Simulation summary

## Ta2Se3S2 (C2/m)
PBE+D3(BJ) results
near-Fermi-level density of states (DOS, window half-width ≈ 0.4 eV): 0.294 states/eV per atom